{"formula": "Me-amd* + BH2* formation from BH2N(C(CH3)(NCH3))(CH3)* on a (10-11)-oriented Ru surface", "case": "Me-amd: N,N'-dimethylacetamidinate", "xc": "RPBE//rev-vdW-DF2", "reaction barrier measured from the adsorbed reactant [eV]": 1.11, "transition-state energy referenced to the vapor-phase reactant [eV]": -0.52}
{"formula": "surface reaction CH3C(N)NC_ads → CH3CN_ads + CN_ads over Ir(111)", "xc": "optB88-vdW//rev-vdW-DF2", "remark": "the same calculation in rev-vdW-DF2 missed its lab check", "reaction barrier measured from the adsorbed reactant [eV]": 0.87}
{"formula": "the reaction RhO(cod)* → RhO* + cod* on Rh(211)", "case": "cod: 1,5-cyclooctadiene", "xc": "RPBE//rev-vdW-DF2", "reaction barrier measured from the adsorbed reactant [eV]": 0.62}
{"formula": "NH2N* → NHN* + H* on Mo(110)", "xc": "rev-vdW-DF2", "remark": "this method missed its lab check", "reaction barrier measured from the adsorbed reactant [eV]": 1.08}
{"formula": "reaction MoH(NH2)Cp2* → Mo(NH2)Cp2* + H* on Mo/N-terminated β-Mo2N(001)", "xc": "optB88-vdW//rev-vdW-DF2", "remark": "the same calculation in rev-vdW-DF2 missed its lab check", "reaction barrier measured from the adsorbed reactant [eV]": 0.43}
{"formula": "reaction cyclo[CH2CH2CHCHCH]* → CpH* + H* on Si-terminated C54-TiSi2(111)", "xc": "RPBE//rev-vdW-DF2", "reaction barrier measured from the adsorbed reactant [eV]": 0.78}
{"formula": "the reaction SiH3I* → SiH2I* + H* on Si-terminated CoSi2(111)", "xc": "optB88-vdW//rev-vdW-DF2", "remark": "the same calculation in rev-vdW-DF2 missed its lab check; the saddle is mainly another motion than the bond's breaking", "reaction barrier measured from the adsorbed reactant [eV]": 0.38, "transition-state energy referenced to the vapor-phase reactant [eV]": -0.07}
{"formula": "SiH2I* ⟶ SiHI* + H* at the Si-terminated (011) facet of IrSi (lattice constants b < a < c)", "xc": "rev-vdW-DF2", "remark": "this method missed its lab check", "reaction barrier measured from the adsorbed reactant [eV]": 0.21}
{"formula": "the reaction SiHI* → SiH* + I* on Si-terminated Mo3Si(110)", "xc": "optB88-vdW//rev-vdW-DF2", "remark": "the same calculation in rev-vdW-DF2 missed its lab check", "reaction barrier measured from the adsorbed reactant [eV]": 0.08}
{"formula": "reaction cyclo[CCCHCHCH]* → CCHCHCHC* on Mo/Si-terminated tetragonal MoSi2(110)", "xc": "RPBE//rev-vdW-DF2", "remark": "a much lower path may exist", "reaction barrier measured from the adsorbed reactant [eV]": 1.62}
{"formula": "reaction AlH3(N(CH3)3)* → AlH3* + N(CH3)3* on Al/Ni-terminated NiAl(110) precovered with 12.8 Al per nm²", "case": "0.94 nm² cell", "xc": "RPBE//rev-vdW-DF2", "remark": "only an estimate, as no saddle converged", "reaction barrier measured from the adsorbed reactant [eV]": 0.25, "transition-state energy referenced to the vapor-phase reactant [eV]": -0.16}
{"formula": "reaction TiCpCl* → TiCl* + (Cp)* on Al-terminated Al3Ti(110)", "xc": "optB88-vdW//rev-vdW-DF2", "remark": "the same calculation in rev-vdW-DF2 missed its lab check; only an estimate, as no saddle converged", "reaction barrier measured from the adsorbed reactant [eV]": 1.58}